DFT results

Within PBEsol on rescaled r2SCAN geometries, P trapped at a vacancy in cubic Pt (platinum) (space group Fm-3m) (remark: not checked against measurements; run without spin, though r2SCAN would give the crystal moments) is found to have a log10 of the vacancy-to-host-atom ratio at which half of the phosphorus is trapped at 100 °C of -25.4, a log10 of the vacancy-to-host-atom ratio at which half of the phosphorus is trapped at 400 °C of -14.9 and a log10 of the vacancy-to-host-atom ratio at which half of the phosphorus is trapped at 800 °C of -10.0.